At the DFT (PBEsol) level, Sc2AsSb (space group R-3m) shows a formation energy of -1.18 eV per atom. According to DFT (r2SCAN), ZrRhP (space group No. 62) has a formation energy of -1.40 eV per atom. According to DFT (r2SCAN), TaRh2B4 (space group Immm) has a formation energy of -0.56 eV per atom. At the DFT (PBEsol) level, Pt6NiBi (space group No. 123) shows a formation energy of -0.01 eV per atom.